With DFT-r2SCAN, we obtain for a self-supporting film (orientation (001), thickness 1.09 nm) of orthorhombic HfSi2 (hafnium disilicide) [No. 63] (6 atomic layers, 300 K, current along [100], by projection on atomic spheres) a ballistic conductance projected onto layer 1 from the top (Hf + Si), normalized to the total of 19.1 %, a ballistic conductance projected onto layer 2 from the top (Hf + Si), normalized to the total of 14.9 % and a ballistic conductance projected onto layer 3 from the top (Hf + Si), normalized to the total of 16.0 %.
Calculations on a surface O atom (bonded to 3 Zr, and to Ti of the adsorbate; 1.0 Å below the adsorbate-free surface's top heavy atom) beside the adsorbed product of the step O-H* + Ti(NMe2)4 → O-Ti(NMe2)3* + HNMe2 on hydroxylated monoclinic ZrO2(-111), with 4.5 bridging OH per nm² (coverage 0.75 per nm²) with PBEsol ΔSCF on r²SCAN+rVV10 geometries (remark: its lab check passed, but had no case like this; the product may have lower forms) yield a binding energy E_b of the oxygen 1s level with respect to the vacuum level of the surface without adsorbates (calibrated to one measured line) of 534.66 eV and an O 1s chemical shift referenced to the substrate's own O 1s line of -0.17 eV.
With BEEF-vdW on rev-vdW-DF2 geometries, we obtain for an ordered monolayer of the phosphonic acid C11H25O3P (R-PO(OH)2 → RPO3H* + ½ H2, R = undecyl) on unmodified gold (111) (4.58 molecules per nm², 1 per cell) (remark: not checked against measurements; without the herringbone reconstruction) a reaction energy per molecule relative to the uncoated surface and gas-phase molecules (negative = favorable) of -0.64 eV and a φ (uncoated substrate) of 5.34 eV.
With DFT-HSE06, we obtain for a Ge substitutional on Si paired with a Ga substitutional on Si (GeSi–GaSi) in quartz (silica) [No. 154] (charge 0, spin 1/2, about C1 symmetry, nucleus: Si with 4 O at 1.60 to 1.62 Å, 3.97 Å from the atom with the most spin) (remark: HSE06, which gave the structure, may spread the hole too far) a spin-up minus spin-down electron count in the atom's Voronoi cell of 0.000 electrons and a d-projected spin magnetization within the atom's PAW sphere of 0.001 electrons.
Calculations on an O atom (bonded to 1 Ga and 3 Zn; 3.10 Å from the defect) at an O vacancy (charge 0; the missing O was bonded to 2 In and 2 Zn; nearest metals Zn at 1.4 Å, In at 1.8 Å, Zn at 2.3 Å, In at 3.1 Å and Zn at 3.2 Å) in amorphous In-Ga-Zn oxide (In:Ga:Zn = 1:3:2) with LAK on r²SCAN geometries (remark: such values missed their lab check; a learned potential made the glass; the sign means little, as η is near 1) yield a ¹⁷O quadrupolar coupling constant C_Q of 2.05 MHz.
Calculations on gaseous Ni(MeCp)F (name: fluoro(methylcyclopentadienyl)nickel) with G0W0@ωB97X-D3(BJ)//ωB97X-D3(BJ) (remark: not checked against measurements) yield an electron binding energy of occupied level 25, numbered downward from the highest with degenerate levels taken together of 18.4 eV, an electron binding energy of occupied level 26, numbered downward from the highest with degenerate levels taken together of 18.7 eV, an electron binding energy of occupied level 27, numbered downward from the highest with degenerate levels taken together of 22.0 eV, an electron binding energy of occupied level 28, numbered downward from the highest with degenerate levels taken together of 23.1 eV, an electron binding energy of occupied level 29, numbered downward from the highest with degenerate levels taken together of 24.4 eV and an electron binding energy of occupied level 30, numbered downward from the highest with degenerate levels taken together of 27.8 eV.
With LAK on r²SCAN geometries, we obtain for an O atom (bonded to 3 In; 2.05 Å from the defect) at interstitial H (charge +1; as a hydroxyl; nearest metals In at 2.6 Å, In at 2.7 Å, In at 3.1 Å, In at 3.3 Å and In at 3.4 Å) in In2O3 in the amorphous phase (remark: such values missed their lab check; a learned potential made the glass; includes a lasting rearrangement of the glass) a ¹⁷O quadrupolar coupling constant C_Q of 3.81 MHz.
With RPBE//rev-vdW-DF2, we obtain for the reaction SiH2I2* → SiH2I* + I* on Co/Si-terminated CoSi(100) precovered with 3.4 CH2CHCH2 per nm² (1.17 nm² cell) (remark: the layer rearranges into a higher form than its reference, and a lower one may exist; the barrier may be too high, as the path starts above the reactants' lowest state) a reverse activation barrier from the separately adsorbed products of 1.43 eV.
With DFT-HSE06, we obtain for a Cl substitutional on O paired with a C substitutional on Al (ClO–CAl) in corundum (alumina) (charge +1, spin 1/2, about C1 symmetry, nucleus: Al with 6 O at 1.83 to 1.97 Å, 2.71 Å from the atom with the most spin) (remark: the isotropic part lacks core polarization) a principal ²⁷Al hyperfine coupling of smallest magnitude of 35.4 MHz, a ²⁷Al principal hyperfine constant A_ii (middle in magnitude) of 35.8 MHz and a ²⁷Al principal hyperfine constant A_ii (largest in magnitude) of 43.1 MHz.
Calculations on a B atom (bonded to 3 Cl, and to O of the surface) of intact adsorbed BCl3 on (0001) surface of β-Si3N4 with OH and NH coverages of 6.0 and 6.0 nm⁻² (coverage 0.67 per nm²) with r²SCAN ΔSCF on r²SCAN+rVV10 geometries (remark: its lab check passed, but had no case like this; the surface is metastable, as it has a lower form; a bond of the surface opens) yield a binding energy E_b of the boron 1s level with respect to the vacuum level of the surface without adsorbates (calibrated to one measured line) of 198.10 eV.
With rev-vdW-DF2//r²SCAN+rVV10, we obtain for the removal of one surface atom as SiS(g) on rearranged form of bare C54-TiSi2(001), after adsorbing 7.7 S per nm² (1.57 nm² cell) (remark: not checked against measurements; a rebuilt layer, which a real surface needn't reach; an upper bound) a removal energy at the easiest site found, with any ligands taken from the surface of 3.02 eV.
Calculations on one impact of a neutral 5 eV O atom on bare TiN(100) (incident along the normal, on a line that passes 1.08 Å from N at the top and 1.12 Å from Ti 0.2 Å below the top, slab at 0 K) with r²SCAN+rVV10 on r²SCAN geometries (remark: not checked against measurements; one trajectory, not a mean) yield a lasting ΔE: relaxed slab with O and whatever it lost, at rest, minus pristine slab and free O of -6.05 eV.
With HSE06 on r²SCAN geometries, we obtain for a Zn atom (bonded to 5 O; 3.80 Å from the defect) at interstitial H (charge -1; as H on metal; nearest metals Zn at 1.6 Å, Zn at 2.0 Å, Zn at 2.4 Å, Ga at 2.5 Å and Ga at 2.9 Å) in amorphous Ga-Zn oxide (Ga:Zn = 1:2) (remark: such values missed their lab check; a learned potential made the glass; usually not the lowest form at this charge; includes a lasting rearrangement of the glass) a C_Q(⁶⁷Zn) of -9.2 MHz.
Calculations on an ordered monolayer of the carboxylic acid C13H10O2 (R-COOH → RCOO* + ½ H2, R = biphenyl-4-yl) on unmodified silver (111) with rev-vdW-DF2 (remark: this kind of calculation missed its lab check) yield an energetically most favorable coverage on a per-molecule basis (out of 3.47, 3.97 and 4.63) of 4.63 molecules/nm².
Calculations on an interstitial Mo atom (Mo(i)) in orthorhombic RhSi (rhodium silicide) [No. 62] with optB86b-vdW on r²SCAN geometries (remark: not checked against measurements; it pushes an atom of Rh off its site) yield a heat of solution of Mo from bulk molybdenum of 4.02 eV.
With HSE06 on r²SCAN geometries, we obtain for an O atom (bonded to 1 Ga and 2 Zn; 2.21 Å from the defect) at an O vacancy holding two H (charge +2; as one H on metal and a hydroxyl; the missing O was bonded to 2 Ga and 1 Zn; nearest metals Ga at 1.7 Å, Zn at 2.0 Å, Ga at 2.9 Å, Zn at 3.0 Å and Ga at 3.3 Å) in amorphous oxide of Ga and Zn in the atomic ratio 1:5 (remark: such values missed their lab check; a learned potential made the glass; the sign means little, as η is near 1) a ¹⁷O quadrupolar coupling constant C_Q of -4.48 MHz.